Zn3ScMg in P21/m, neutral Mg on the Zn site (Mg_Zn) (3-fold site), 40-atom host supercell | DFT-LDA | density of states within about 0.4 eV of the Fermi level: 0.526 states/eV per atom
Co4TaZr in F-43m | DFT (PBEsol) | density of states within about 0.4 eV of the Fermi level: 1.329 states/eV per atom | spin polarisation near the Fermi level: -14.82 % | largest spin moment on one atom: 0.416 μB
Hf3ZrNi4Ga2Bi2 in C2 | r2SCAN meta-GGA | mean electron mass: 0.56 electron masses
Ta3Mn in Pm-3n, neutral Mn vacancy, 32-atom cell, Mn-rich | DFT (PBEsol) | defect formation energy: 3.5 eV
SnAu2SrS4 in I222 | MVS | mean electron mass: 0.39 electron masses
ordered PdSe0.5S1.5 in Pc, two-dimensional structure, layer number N = 1 | HISS | electron affinity: 4.1 eV
AlPt2ScCa in I-4m2 | rev-vdW-DF2 | density of states within about 0.2 eV of the Fermi level: 0.551 states/eV per atom
In3Zn4La2Mg in C222, Ag-on-In substitution (Ag_In) (4-fold site), on 1 of 9 sublattice sites | optB88-vdW | density of states within about 0.4 eV of the Fermi level: 0.484 states/eV per atom
Al3LuC3 in P63/mmc, neutral Al vacancy (V_Al) (3-fold site), 56-atom host supercell | SCAN+rVV10 (remark: doubtful: the moment doesn't fit the electron count, so bands are partly filled on this k-mesh) | net spin moment of the cell: 1.97 μB | largest spin moment on one atom: 0.312 μB
Cu4LaCa2Si4 in Immm, neutral Cu on the Si site (Cu_Si) (3-fold site), 33-atom host supercell | HISS | density of states within about 0.4 eV of the Fermi level: 0.315 states/eV per atom
PbKF2Br in C2/c, Ba-on-K substitution (Ba_K), on 1 of 6 sublattice sites | r2SCAN+rVV10 | substitution energy: -0.2 eV
Ag3AuAl4S2Te6 in P1 | DFT (PBEsol) | hole mass (harmonic mean over directions): 0.228 m_e